## wurtzite aluminium nitride [P63mc, no. 186], defect pair of a Ge-on-Al substitution and a Zn-on-Al substitution (GeAl–ZnAl), charge +1, spin 1/2, about C1 symmetry, nucleus: N with 3 Al at 1.90 Å and 1 Zn at 2.22 Å, with the most spin
r2SCAN on HSE06 geometries results
e²Qq/h (¹⁴N): 4.66 MHz
∫(ρ↑ − ρ↓) dV over the atom's Voronoi cell: 0.524 electrons